Computed values

compound & case & method & remark & result \\
\hline
N_O with added H near the a-HfO₂/a-In₃GaZn₂O₈ interface & 6.4 angstroms inside the In₃GaZn₂O₈ (amorphous) from interface 1 & DFT-r2SCAN & one site in one model; a metastable level in HSE06; the glass itself may hold the carrier; the passivant doesn't stay bonded at the defect; includes a wider rearrangement of the stack; its depth differs with its charge; the same calculation in HSE06 missed its lab check & (+6/+5) charge transition level above the a-In₃GaZn₂O₈ VBM 0.21 eV; (+3/+2) charge transition level above the a-In₃GaZn₂O₈ VBM 1.11 eV \\
N-decorated O vacancy near the interface of amorphous Al₂O₃ on amorphous In₃GaZn₂O₈ & 2.6 angstroms inside the In₃GaZn₂O₈ (amorphous) from interface 1 & DFT-r2SCAN & one site in one model; a metastable level in HSE06; the glass itself may hold the carrier; the defect moves or rebonds away from this site; includes a wider rearrangement of the stack; the same calculation in HSE06 missed its lab check & (+3/+2) charge transition level above the a-In₃GaZn₂O₈ VBM 0.93 eV \\